Computed values

formula, system, theory, remark, total ionisation cross section σ_ion for 100 eV electrons [Å²], total ionisation cross section σ_ion for 200 eV electrons [Å²], total ionisation cross section σ_ion for 500 eV electrons [Å²], total ionisation cross section σ_ion for 1000 eV electrons [Å²]
gaseous SiH2(OMe)2, name: dimethoxysilane, binary-encounter-Bethe (BEB) theory on G0W0 levels//ωB97X-D3(BJ), not checked against measurements, 12.7, 10.3, 6.16, 3.76
gaseous CrO2Br, name: bromodioxochromium, binary-encounter-Bethe (BEB) theory on G0W0 levels//ωB97X-D3(BJ), not checked against measurements, 9.92, 8.34, 5.17, 3.21
gaseous SiCl4(NHMe2), name: tetrachloro(dimethylamine)silicon, binary-encounter-Bethe (BEB) theory on G0W0 levels//ωB97X-D3(BJ), not checked against measurements, 24.2, 18.7, 10.7, 6.45
gaseous SbCl3(thf), name: trichloro(tetrahydrofuran)antimony, binary-encounter-Bethe (BEB) theory on G0W0 levels//ωB97X-D3(BJ), not checked against measurements, 26.3, 20.5, 11.8, 7.09
gaseous CF3CH2I, "name: 1,1,1-trifluoro-2-iodoethane", binary-encounter-Bethe (BEB) theory on G0W0 levels//ωB97X-D3(BJ), not checked against measurements, 12.0, 10.0, 6.17, 3.82
gaseous SnBrI3, name: bromotriiodotin, binary-encounter-Bethe (BEB) theory on G0W0 levels//ωB97X-D3(BJ), not checked against measurements, 21.6, 15.5, 8.45, 4.96